First-principles data

In the lab, unstrained PbTe (cubic, Fm-3m) shows a band gap of 0.31 eV (298 K). PBE0 gives rock-salt PbTe [Fm-3m] (+2.25% biaxial strain in the (001) plane) a calculated band gap of 1.67 eV.
r2SCAN predicts that CoCuAl3 [P3m1] has a calculated band gap of 0.00 eV.
LDA gives B2 LiMg a calculated band gap of 0.00 eV.
GW (G₀W₀@PBE) predicts that potassium nitrate (KNO3) [R3m] (under 8 GPa) has a calculated band gap of 6.66 eV.